PET-MAD-S 1.6 (machine-learned potential) predicts that Nb₅W₄ (P-3m1) (remark: without LO-TO splitting) has a maximum zone-center phonon frequency (no LO-TO splitting) of 193 cm^-1.
r²SCAN predicts that InCo₂Fe₂ (R-3m) (remark: without LO-TO splitting) has a maximum zone-center phonon frequency (no LO-TO splitting) of 257 cm^-1.
HSE06+D3(BJ) predicts that C₆H₄N₂Se (P2₁/c) (P = 6 GPa) (remark: without LO-TO splitting) has a maximum zone-center phonon frequency (no LO-TO splitting) of 3287 cm^-1.
HSE06 predicts that PbRuLaSi (P2₁/m) (remark: without LO-TO splitting) has a maximum zone-center phonon frequency (no LO-TO splitting) of 394 cm^-1.
rVV10 gives CH₄N₂O (P2₁2₁2) (P = 1 GPa) (remark: without LO-TO splitting) a maximum zone-center phonon frequency (no LO-TO splitting) of 3479 cm^-1.
PBEsol predicts that Ga₂CuPS₂ (I-4m2) (remark: without LO-TO splitting) has a maximum zone-center phonon frequency (no LO-TO splitting) of 374 cm^-1.
MEAM (force field) gives Ni₈Fe₂Mn (C2/m) (remark: without LO-TO splitting) a maximum zone-center phonon frequency (no LO-TO splitting) of 300 cm^-1.
PET-OMAD-S (machine-learned potential) gives NiCaCl₆ (R-3) (remark: without LO-TO splitting) a maximum zone-center phonon frequency (no LO-TO splitting) of 343 cm^-1.
EAM (force field) predicts that hcp Mg (P63/mmc) (remark: without LO-TO splitting) has a maximum zone-center phonon frequency (no LO-TO splitting) of 321 cm^-1. Experiment gives it a highest zone-centre phonon of 7.23 THz (hcp, 290 K, Γ3+ mode, from force-constant fit to measured phonon data).
PET-MAD-S 1.6 (machine-learned potential) gives AuBe5-type Cu₅Lu (remark: without LO-TO splitting) a maximum zone-center phonon frequency (no LO-TO splitting) of 320 cm^-1.
rVV10 gives C₁₀H₁₀Cl₄N₂Pt (C2/m) (P = 3 GPa) (remark: without LO-TO splitting) a maximum zone-center phonon frequency (no LO-TO splitting) of 3175 cm^-1.
MACE-MPA-0 (machine-learned potential) gives Sc4HfNi5 (P4/mmm) (remark: without LO-TO splitting) a maximum zone-center phonon frequency (no LO-TO splitting) of 228 cm^-1.